DFT results

[r²SCAN+rVV10] Ce1 K3 Np2 S6 (space group C2/m): absolute local spin moment on Ce including SOC = 1.04 μB, absolute local spin moment on Np including SOC = 3.49 μB, total m_s (with SOC) = 8.74 μB per formula unit
[r²SCAN+U shifted to the HSE06 gap] Ga4 Mn2 O9 (space group C2/c): refractive index for 589 nm light polarised at an angle of 42° to the a-axis = 2.01, n(589 nm) at 11° from the b axis = 2.17, refractive index at 47° from [001] at a wavelength of 589 nm = 2.19